Computed values

crystal & space group & system & theory & remark & result & lab value \\
\hline
calcium selenide & P6₃/mmc, No. 194 & - & DFT (LDA) & - & hole effective mass (harmonic mean over directions) 0.390 mₑ & - \\
NaCl-type magnesium selenide & - & - & DFT-PBEsol & - & hole effective mass (harmonic mean over directions) 0.343 mₑ; polycrystalline shear modulus in the Voigt-Reuss-Hill approximation 44.57 GPa; aggregate Young's modulus Y (VRH) 109.0 GPa; stiffness matrix element C11 127.9 GPa; stiffness matrix element C12 34.35 GPa & - \\
GaAl2PAs2 & P3m1 & - & DFT-PBEsol & - & hole effective mass (harmonic mean over directions) 0.196 mₑ & - \\
ScAgSe₂ & P-3m1, No. 164 & - & rev-vdW-DF2 & - & hole effective mass (harmonic mean over directions) 0.264 mₑ & - \\
BeZnS₂ & P-4m2, No. 115 & - & DFT-PBE & - & hole effective mass (harmonic mean over directions) 0.447 mₑ & - \\
ordered Ga₀.₇₅Al₀.₂₅P & I-42m, No. 121 & with the lattice vectors of Ga₃AlAs₄ & GLLB-SC & - & hole effective mass (harmonic mean over directions) 0.240 mₑ & - \\
rhombohedral barium titanium oxide & - & uniaxial [0001] strain of +1.5% & DFT-PBE & doubtful & hole effective mass (harmonic mean over directions) 1.237 mₑ & - \\
BaMg2Bi2 & P-3m1 & - & DFT (LDA) & - & hole effective mass (harmonic mean over directions) 0.111 mₑ & - \\
boron nitride & F-43m, No. 216 & -0.5% isotropic strain within the (111) plane & DFT-PBEsol & - & hole effective mass (harmonic mean over directions) 0.519 mₑ; polycrystalline shear modulus in the Voigt-Reuss-Hill approximation 396.4 GPa; aggregate Young's modulus Y (VRH) 893.3 GPa; E_strained − E_unstrained 1.013 meV per atom; half-trace of the in-plane stress tensor (compression negative) -5.460 GPa & unstrained BN (cubic, F-43m): shear modulus = 405 GPa (polycrystal, 298 K), Young's modulus = 850 GPa (polycrystal, bulk, 100 nm indent depth, nanoindentation) \\
1T-tin(IV) sulfide & - & -0.5% isotropic strain within the (0001) plane & PBE+D3(BJ) & - & hole effective mass (harmonic mean over directions) 0.879 mₑ; polycrystalline shear modulus in the Voigt-Reuss-Hill approximation 23.36 GPa; aggregate Young's modulus Y (VRH) 57.84 GPa; stiffness matrix element C11 130.9 GPa; stiffness matrix element C12 34.59 GPa & - \\
ordered Sc₀.₅In₀.₅N & P3m1, No. 156 & - & DFT (LDA) & - & hole effective mass (harmonic mean over directions) 0.539 mₑ & - \\
HfSiC₂ & P3m1, No. 156 & -1.6% isotropic strain within the (0001) plane & DFT-PBEsol & doubtful & hole effective mass (harmonic mean over directions) 0.500 mₑ & - \\
zinc blende boron phosphide & - & under 8 GPa & PBE+D4 & - & hole effective mass (harmonic mean over directions) 0.284 mₑ & - \\
B3 aluminum antimonide & - & - & PW91 & - & hole effective mass (harmonic mean over directions) 0.179 mₑ & hole mass = 0.4 m_e (zincblende, 300 K) \\
potassium tantalum oxide & Pm-3m, No. 221 & - & DFT (r2SCAN) & doubtful & hole effective mass (harmonic mean over directions) 1.469 mₑ & - \\
Ba₂AsCl & R-3m, No. 166 & - & WC & doubtful & hole effective mass (harmonic mean over directions) 1.168 mₑ & - \\